compound & symmetry & system & functional & remark & net magnetic moment [μB per atom] \\
\hline
MnCr2SiSe6 & R3 & under biaxial strain of -2% in the (0001) plane & MS-PBEl & - & 1.10 \\
Co2Pt2Rh3 & R3m & - & DFT (PBEsol) & - & 0.61 \\
WIr2Co & Amm2 & - & rVV10+SOC & - & 0.15 \\
MnPt4Fe5 & P4/m & - & optB88-vdW & - & 1.83 \\
VCd3 & Pm-3m & under uniaxial strain of -1% in the [110] direction & BEEF-vdW & not the ground state & 0.75 \\
MgMnRh2 & Fm-3m & at the lattice parameters of MgTaRh2 & DFT (PBEsol) & - & 0.94 \\
GdKS2 & R-3m & - & PBEsol+U+SOC & - & 1.74 \\
Gd3Pb7 & Cmmm & - & DFT (r2SCAN) & - & 2.15 \\
LaCrCl2F4 & I4/mmm & spin-polarized, FM & PBE0 & - & 0.38 \\
CoNi2Pd2Cu3 & P4mm & - & PBEsol+SOC & - & 0.39 \\
PtCo3Ni & R3m & - & DFT (PBEsol) & - & 1.22 \\
Ba2CaRuSe6 & I4/m & under biaxial strain of +2.4% in the (001) plane & DFT (PBEsol) & - & 0.11 \\